{"formula": "KBaCoH6", "sg": "F-43m", "xc": "r2SCAN, for one domain at 0 K", "magnitude of the longitudinal piezoelectric coefficient d33 along c [pC/N]": 0.0}
{"formula": "lithium tetraiodoindate", "sg": "I-4", "xc": "LDA, for one domain at 0 K", "magnitude of the longitudinal piezoelectric coefficient d33 along c [pC/N]": 0.0}
{"formula": "SrZn2O3", "sg": "Cmc2_1", "xc": "PBEsol, for one domain at 0 K", "magnitude of the longitudinal piezoelectric coefficient d33 along c [pC/N]": 19.1}
{"formula": "Nd3CuSnS7", "sg": "P63", "xc": "PBEsol, for one domain at 0 K", "magnitude of the longitudinal piezoelectric coefficient d33 along c [pC/N]": 36.3}
{"formula": "Sm3SbO7", "sg": "Amm2", "xc": "r2SCAN, for one domain at 0 K", "magnitude of the longitudinal piezoelectric coefficient d33 along c [pC/N]": 41.6}
{"formula": "beta-Na2ThF6", "xc": "r2SCAN, for one domain at 0 K", "magnitude of the longitudinal piezoelectric coefficient d33 along c [pC/N]": 0.0}
{"formula": "rubidium germanium iodide", "sg": "Cc", "xc": "r2SCAN+rVV10, for one domain at 0 K", "magnitude of the longitudinal piezoelectric coefficient d33 along c [pC/N]": 28.7}
{"formula": "Cs2AsCl5", "sg": "I4mm", "xc": "r2SCAN+rVV10, for one domain at 0 K", "magnitude of the longitudinal piezoelectric coefficient d33 along c [pC/N]": 2.4}